zinc blende silicon carbide, H_i–P_Si pair, 3C polytype, charge +1, spin 1/2, about C3v symmetry, nucleus: Si with 4 C at 1.87 to 1.92 Å, 3.15 Å from the atom with the most spin, mean of 6 alike by DD-PBE0 on HSE06 geometries (remark: this charge is never the stable one; the isotropic part lacks core polarization) => isotropic hyperfine constant a(²⁹Si) -6.90 MHz, anisotropic part b of the silicon-29 hyperfine interaction (where A∥ = a + 2b) -1.55 MHz
diamond cubic Si in Fd-3m, Al on Si's site next to Te on Si's site, charge 0, spin 1/2, about C3v symmetry, nucleus: Si with 4 Si at 2.35 to 2.36 Å, 5.77 Å from the atom with the most spin, mean of 3 alike by r2SCAN on HSE06 geometries (remark: the cell is far too small for this state; the isotropic part lacks core polarization) => isotropic hyperfine constant a(²⁹Si) -21.2 MHz, anisotropic part b of the silicon-29 hyperfine interaction (where A∥ = a + 2b) -0.22 MHz